Calculated properties

DFT (PBEsol) predicts that the band of the bend of CH bonded to two C and Hf (the 6th highest in wavenumber of 6 such; 3 modes per cell) at the reacting site after the step O-H* + HfCp(NMe2)3 → O-Hf(C5H5)(NMe2)2* + HNMe2 on (101)-oriented alpha-cristobalite SiO2 with 4.9 Q3 Si-OH surface sites per nm² (1.6 nm² cell) (remark: not checked against measurements; the product may have lower forms) has an infrared intensity (per cell, field normal to the surface) of 50 km/mol. rev-vdW-DF2 predicts that the band of the symmetric Si-H stretch of SiH3 bonded to Ge (one mode per cell) at the reacting site after the step SiH4(g) → SiH3* + H* (at the two atoms of one dimer (bare Si and bare Ge)) on otherwise H-covered Si(001)-2×1 (2.4 nm² cell) (remark: not checked against measurements; the product may have lower forms) has an infrared intensity (per cell, field normal to the surface) of 24 km/mol. rev-vdW-DF2 predicts that the band of the bend of NH bonded to two Si (mixed with the antisymmetric Si-N stretch of NH bonded to two Si; one mode per cell) at the reacting site after the step N-H* + Hf(NMe2)4 → N-Hf(NMe2)3* + HNMe2 on β-Si3N4(0001) with 6.0 NH2/nm² and 6.0 NH/nm² (1.5 nm² cell) (remark: not checked against measurements; the product may have lower forms) has an infrared intensity (per cell, field normal to the surface) of 17 km/mol.